crystal & space group & theory & result \\
\hline
ordered Cs$_{0.5}$K$_{1.5}$Se & Pmc2$_1$, #26 & r²SCAN+rVV10 shifted to the HSE06 gap & real part of the refractive index for E ∥ a at 589 nm 2.01; refractive index n along [010] at λ = 589 nm 2.02; refractive index at 589 nm for light polarized along c 2.02 \\
Rb$_4$LuSbCl$_{12}$ & P4/mmm, #123 & r²SCAN+rVV10 shifted to the HSE06 gap & refractive index for 589 nm light polarised normal to the c axis 1.83; refractive index at 589 nm for light polarized along c 1.87 \\
anosovite-type tritantalum pentanitride & - & r²SCAN shifted to the HSE06 gap & real part of the refractive index for E ∥ a at 589 nm 3.29; refractive index n along [010] at λ = 589 nm 3.21; refractive index at 589 nm for light polarized along c 3.11 \\
tristrontium dinitride & R-3c, #167 & r²SCAN shifted to the HSE06 gap & refractive index for 589 nm light polarised normal to the c axis 2.74; refractive index at 589 nm for light polarized along c 3.04 \\
YAgPuS$_4$ & Imma, #74 & r²SCAN+rVV10 shifted to the HSE06 gap & real part of the refractive index for E ∥ a at 589 nm 2.86; refractive index n along [010] at λ = 589 nm 3.80; refractive index at 589 nm for light polarized along c 3.09 \\
C$_{26}$H$_{32}$Cl$_2$MnN$_4$O$_2$ & P-1, #2 & r²SCAN+rVV10 shifted to the HSE06 gap & refractive index at 589 nm in a direction 29° from the b axis 1.73; refractive index at 589 nm at 15° to the c axis 1.80; refractive index at 589 nm in a direction 44° from the a axis 1.90 \\
Cs2PbCl3F & Immm & r²SCAN+rVV10 shifted to the HSE06 gap & real part of the refractive index for E ∥ a at 589 nm 1.70; refractive index n along [010] at λ = 589 nm 1.88; refractive index at 589 nm for light polarized along c 1.81 \\
Zn2Mn(PO4)2 & P21/c & r²SCAN+U shifted to the HSE06 gap & refractive index at 589 nm at 59° to the c axis 1.64; refractive index n along [010] at λ = 589 nm 1.67; refractive index at 589 nm in a direction 29° from the a axis 1.67 \\